DFT results

OH-terminated α-cristobalite SiO2(101), 4.9 single SiOH/nm², reaction O-Cu(acac)* + N2H4 → O-Cu(NHNH2)* + Hacac (co-reactant's ligand exchange; following O-H* + Cu(acac)2 → O-Cu(acac)* + Hacac; the grafted Cu is bonded to one O of the surface), 1.63 nm² cell by RPBE//r2SCAN+rVV10 (remark: not checked against measurements) => adsorption energy before reaction (negative if bound) -0.59 eV, E_rxn (separated products vs. separated reactants) -0.29 eV, reaction energy at the most stable site found, from separated reactants to separated products -0.33 eV, E(adsorbed products) − E(separated reactants), before desorption 0.52 eV, desorption energy of the gaseous product -0.81 eV
germanium (100) surface in the 2×1 reconstruction with one hydrogen atom at each end of every dimer, etch step (*Ge)2(*GeH)Ge• + Cl2(g) → (*Ge)2(*GeH)GeCl + Cl(g) (the dangling bond taking Cl from Cl2), 1.28 nm² cell by HSE06-D3(BJ)//r2SCAN+rVV10 (remark: not checked against measurements; without the halogen atom's spin-orbit coupling) => reactant adsorption energy (negative if bound) -0.32 eV
AlN(10-10) surface terminated by one OH per top-layer Al and one H per top-layer N, reaction O-H* + WF6 → O-WF5* + HF (first ligand exchange), 0.93 nm² cell by ωB97M-V//r2SCAN+rVV10 (remark: not checked against measurements; other bonds change too) => adsorption energy before reaction (negative if bound) -1.18 eV
GaAs(110) surface terminated by one OH per top-layer Ga and one H per top-layer As, reaction O-H* + Hf(NMe2)4 → O-Hf(NMe2)3* + HNMe2 (first ligand exchange), 1.35 nm² cell by r2SCAN+rVV10 (remark: not checked against measurements; a more strongly bound state lies off this path) => adsorption energy before reaction (negative if bound) -1.28 eV
otherwise uncovered (110) surface of InAs, reaction AsH3(g) + Cl* → AsH2* + HCl(g) (exchange with a surface group; the molecule's H atom bonds to the surface group's Cl atom, and the rest of the molecule stays on the surface) at a surface In atom, a neighbouring As bears H, 1.57 nm² cell by rev-vdW-DF2//r2SCAN+rVV10 (remark: not checked against measurements) => adsorption energy before reaction (negative if bound) -0.46 eV, E_rxn (separated products vs. separated reactants) 0.73 eV
silicon (100)-(2×1) with a single hydrogen on each dimer atom, etch step (*Si)2SiCl2 + Cl2(g) → (*Si)SiCl3 + *SiCl (Cl2 breaking the Si-Si back bond; once the site has reacted with 1 HCl), 1.18 nm² cell by HSE06-D3(BJ)//r2SCAN+rVV10 (remark: not checked against measurements) => adsorption energy before reaction (negative if bound) -0.31 eV
bare (100) surface of MgO, etch step SOCl2(g) → Cl (on 1 Mg) + SOCl (on 2 Mg and 1 O), with the surface's Mg-O parted (SOCl2 breaking its S-Cl bond), 1.41 nm² cell by rev-vdW-DF2//r2SCAN+rVV10 (remark: not checked against measurements) => reactant adsorption energy (negative if bound) -0.67 eV, E(product) − E(separated reactants) -1.16 eV
amorphous HfF4, ligand transfer F* + SiBr4 → Br* + SiFBr3, which hands Br to a top Hf atom (originally bonded to 6 F), 1.39 nm² cell by r2SCAN+rVV10 (remark: not checked against measurements; one site of one small amorphous model) => adsorption energy before reaction (negative if bound) -0.68 eV, reaction energy at infinite separation of both reactants and products -0.38 eV, energy of the adsorbed products relative to the separated reactants, before desorption -0.84 eV, product desorption energy 0.46 eV
α-AlF3(01-12) at its fivefold site, ligand transfer F* + Zn(CH3)2 → CH3* + ZnF(CH3), which hands CH3 to a top Al atom (originally bonded to 5 F), 1.92 nm² cell by rev-vdW-DF2//r2SCAN+rVV10 (remark: not checked against measurements) => adsorption energy before reaction (negative if bound) -0.86 eV, reaction energy at infinite separation of both reactants and products 1.59 eV, energy of the adsorbed products relative to the separated reactants, before desorption -0.16 eV, product desorption energy 1.75 eV
4H-SiC(0001) fully OH-covered, one OH per top Si atom, reaction O-H* + TiCl4 → O-TiCl3* + HCl (first ligand exchange), 0.98 nm² cell by rev-vdW-DF2//r2SCAN+rVV10 (remark: not checked against measurements; on the hexagonally stacked one of this polytype's two terraces) => reactant adsorption energy (negative if bound) -0.37 eV, energy of reaction ΔEr (reactants and products both separated) -0.11 eV, reaction energy from separated reactants to separated products at the most favorable site found -0.34 eV, energy of reaction with all products still adsorbed, relative to the isolated reactants -0.44 eV, desorption energy of the gas-phase product 0.33 eV
β-Si3N4(0001) with 6.0 NH2 and 6.0 NH per nm², reaction N-SiH2(NHtBu)* + NH2 → N-SiH2(NH2)* + NHtBu (ligand's substitution by a radical; following N-H* + SiH2(NHtBu)2 → N-SiH2(NHtBu)* + tBuNH2; the grafted Si is bonded to one NH of the surface), 1.50 nm² cell by RPBE//r2SCAN+rVV10 (remark: not checked against measurements; the surface has already gained unpaired spins) => adsorption energy before reaction (negative if bound) 0.01 eV
bare α-Al2O3(0001), reaction Ta(NMe2)5 → Ta(NMe2)4* + NMe2* (dissociative adsorption), 1.37 nm² cell by r2SCAN+rVV10 (remark: not checked against measurements) => reactant adsorption energy (negative if bound) -2.81 eV, energy of reaction from isolated reactants to product -4.12 eV, reaction energy from separated reactants to product at the most stable site found -4.33 eV
hexagonal wurtzite ZnO(0001) surface hydroxylated with 5.6 bridge-bonded OH per nm², reaction O-H* + Zn(acac)2 → O-Zn(acac)* + Hacac (first ligand exchange), 1.08 nm² cell by rev-vdW-DF2//r2SCAN+rVV10 (remark: not checked against measurements; a bond of the adsorbed molecule has already changed; the polar slab has an unscreened field) => adsorption energy before reaction (negative if bound) -1.68 eV
otherwise uncovered (110) surface of GaSb, reaction AsH2C(CH3)3(g) + Cl* → AsHC(CH3)3* + HCl(g) (exchange with a surface group; the molecule's H atom bonds to the surface group's Cl atom, and the rest of the molecule stays on the surface) at a surface Ga atom, a neighbouring Sb bears H, 1.58 nm² cell by RPBE//r2SCAN+rVV10 (remark: not checked against measurements) => adsorption energy before reaction (negative if bound) -0.21 eV, E_rxn (separated products vs. separated reactants) 0.80 eV, E(adsorbed products) − E(separated reactants), before desorption 0.82 eV, desorption energy of the gaseous product -0.03 eV
Al(111) surface, no adsorbates or surface termination groups, reaction TaCl5 → TaCl4* + Cl* (dissociative adsorption), 1.10 nm² cell by rev-vdW-DF2//r2SCAN+rVV10 (remark: not checked against measurements) => adsorption energy before reaction (negative if bound) -1.39 eV, energy of the product relative to the separated reactants -1.69 eV, reaction energy ΔE, separated reactants → product, at the most favorable site found -1.90 eV
bare Ru(0001), etch step CHF3(g) → CHF2 (on 2 Ru) + F (on 1 Ru) (CHF3 breaking its C-F bond), 1.01 nm² cell by rev-vdW-DF2//r2SCAN+rVV10 (remark: not checked against measurements) => adsorption energy before reaction (negative if bound) -0.14 eV, E(product) − E(separated reactants) -0.54 eV
LiF(100) facet, ligand transfer F* + SiH2Cl2 → Cl* + SiH2FCl, which hands Cl to a top Li atom (originally bonded to 5 F), 1.18 nm² cell by ωB97M-V//r2SCAN+rVV10 (remark: not checked against measurements) => adsorption energy before reaction (negative if bound) -0.34 eV, reaction energy at infinite separation of both reactants and products -0.19 eV, energy of the adsorbed products relative to the separated reactants, before desorption -0.60 eV, product desorption energy 0.41 eV
unpassivated clean InN(11-20) surface, reaction Ga(CH3)3(g) → Ga(CH3)2* + CH3* (dissociative adsorption; Ga(CH3)2 goes to the N atom and CH3 to the In atom) at two bonded surface atoms (bare In and bare N), 1.40 nm² cell by RPBE//r2SCAN+rVV10 (remark: not checked against measurements) => adsorption energy before reaction (negative if bound) -0.35 eV, energy of the product relative to the separated reactants -0.77 eV
unpassivated clean GaAs(110) surface, reaction PH3(g) → PH2* + H* (dissociative adsorption; PH2 goes to the Ga atom and H to the P atom) at two bonded surface atoms (bare Ga and bare P), 1.35 nm² cell by HSE06-D3(BJ)//r2SCAN+rVV10 (remark: not checked against measurements) => adsorption energy before reaction (negative if bound) -0.97 eV, energy of the product relative to the separated reactants -1.05 eV
bare GaN(10-10), reaction H2 → H* + H* (dissociative adsorption), 0.99 nm² cell by RPBE//r2SCAN+rVV10 (remark: not checked against measurements) => adsorption energy before reaction (negative if bound) 0.03 eV, energy of the product relative to the separated reactants -1.14 eV, reaction energy ΔE, separated reactants → product, at the most favorable site found -1.58 eV
LaCl3(10-10) facet, ligand transfer Cl* + HCOOH → HCOO* + HCl, which hands HCOO to a top La atom (originally bonded to 8 Cl), 1.96 nm² cell by ωB97M-V//r2SCAN+rVV10 (remark: not checked against measurements) => adsorption energy before reaction (negative if bound) -1.14 eV, reaction energy at infinite separation of both reactants and products -0.33 eV, energy of the adsorbed products relative to the separated reactants, before desorption -0.54 eV, product desorption energy 0.21 eV